First-principles data

| Crystal | Symmetry | Functional | Hole mass in the heaviest direction [mₑ] | Holes' distance to the next band at their edge [eV] | Electrons' least distance to the next band, among the states near their edge [eV] | Holes' least distance to the next band, among the states near their edge [eV] | Distance from the electrons' edge to the other spin's [eV] | Distance from the holes' edge to the other spin's [eV] |
|---|---|---|---|---|---|---|---|---|
| K2NiF4-type strontium orthostannate | I4/mmm, No. 139 | r²SCAN | 2.51 | 0.42 | 1.75 | 0.26 | 0.00 | 0.00 |